First-principles data

## K2AmTe3O12 [R-3m, No. 166]
HSE06 results
computed smallest valence-to-conduction band separation at the same k-point: 3.25 eV